## 4H-silicon carbide, calcium incorporated on the silicon sublattice, at the k site of Si, total magnetic moment 2 μ_B for q = 0 and 1 μ_B for q = -1
DD-r²SCAN results
remark: the spin is unsure; such values missed their lab check
photon energy of vertical emission on electron capture at charge 0, if radiative: 1.81 eV
E_abs for electron photoemission to the conduction band from q = -1 (vertical): 2.65 eV
vertical emission energy for radiative capture of a hole by the defect in charge state -1: 0.85 eV
vertical photoionization energy for hole emission from charge state 0: 1.69 eV